Computed values

[LDA] triclinic Hf3 S3 Se2 Te1 in No. 1 (remark: doubtful: it includes the strain energy of another functional's geometry): mixing enthalpy with respect to R3 Hf₃Se₅Te and R3 Hf₃S₅Te = -0.769 meV/atom